DFT results

Task: estimate the SCAN+rVV10 result for HfTa6Nb2 in P-3m1.
Answer: density of states N(E) averaged over approximately EF ± 0.2 eV 1.260 states/eV per atom

Task: estimate the LDA (VWN) result for Ni5TlP in P4/mmm.
Answer: density of states N(E) averaged over approximately EF ± 0.2 eV 0.261 states/eV per atom

Task: estimate the r2SCAN-L result for Sr2WTiO6 in C2/m (-1.6% uniaxial deformation along [100]).
Answer: density of states N(E) averaged over approximately EF ± 0.2 eV 0.287 states/eV per atom

Task: estimate the r2SCAN meta-GGA result for YTiF6 in Fm-3m.
Answer: density of states N(E) averaged over approximately EF ± 0.2 eV 0.931 states/eV per atom, spin polarization near EF 100 % and maximum spin magnetic moment on a single atom 0.901 μB

Q: What does OFR2 give for Au2In4Bi in I4mm?
A: The density of states N(E) averaged over approximately EF ± 0.2 eV is 0.406 states/eV per atom.

Task: estimate the rSCAN result for TaRhCoHg in I-4m2.
Answer: density of states N(E) averaged over approximately EF ± 0.2 eV 0.441 states/eV per atom and mean carrier speed at the Fermi energy 4.912 10⁵ m/s

Q: What does DFT (PBEsol) give for nickel trialuminide in Pmmm?
A: The density of states N(E) averaged over approximately EF ± 0.2 eV is 0.386 states/eV per atom and the mean carrier speed at the Fermi energy is 7.889 10⁵ m/s.

Task: estimate the DFT (PBEsol) result for Tl2PBi in I-42d (+4.5% [001]/[110] shear strain).
Answer: density of states N(E) averaged over approximately EF ± 0.2 eV 0.143 states/eV per atom, energy relative to the unstrained structure 4.110 meV/atom and shear stress σs 0.851 GPa

Q: What does r2SCAN meta-GGA give for ZnPb2SnTe4 in P2/m?
A: The density of states N(E) averaged over approximately EF ± 0.2 eV is 0.117 states/eV per atom.

Task: estimate the DFT (PBEsol) result for HFeOSe in Pm (-3% biaxial strain in the (010) plane, other dimensions held).
Answer: density of states N(E) averaged over approximately EF ± 0.2 eV 0.460 states/eV per atom, maximum spin magnetic moment on a single atom 2.623 μB, energy relative to the unstrained structure 6.742 meV/atom and mean in-plane normal stress in the tension-positive convention -2.913 GPa

Task: estimate the PBEsol+SOC result for B1 indium monophosphide (under uniaxial strain of +2.4% in the [110] direction, other dimensions fixed).
Answer: density of states N(E) averaged over approximately EF ± 0.2 eV 0.560 states/eV per atom and mean carrier speed at the Fermi energy 7.190 10⁵ m/s

Q: What does BEEF-vdW give for Ir3PbB in R-3m?
A: The density of states N(E) averaged over approximately EF ± 0.2 eV is 0.341 states/eV per atom.

Q: What does vdW-DF2 give for Ni5GeSi in P4/mmm?
A: The density of states N(E) averaged over approximately EF ± 0.2 eV is 0.244 states/eV per atom.

Q: What does BEEF-vdW give for MgGa in C2/m (under uniaxial strain of +1.6% in the [001] direction, other dimensions fixed)?
A: The density of states N(E) averaged over approximately EF ± 0.2 eV is 0.401 states/eV per atom and the mean carrier speed at the Fermi energy is 10.42 10⁵ m/s.

Task: estimate the HSE06 hybrid DFT result for Mo2Au in I4/mmm (20 GPa).
Answer: density of states N(E) averaged over approximately EF ± 0.2 eV 0.477 states/eV per atom and mean carrier speed at the Fermi energy 7.342 10⁵ m/s

Task: estimate the DFT (PBEsol) result for Pb2Cr3As2O2 in I-4m2 (-3% (001) biaxial strain).
Answer: density of states N(E) averaged over approximately EF ± 0.2 eV 0.570 states/eV per atom, spin polarization near EF 31.61 %, maximum spin magnetic moment on a single atom 2.626 μB, energy relative to the unstrained structure 2.699 meV/atom and mean in-plane normal stress in the tension-positive convention -0.275 GPa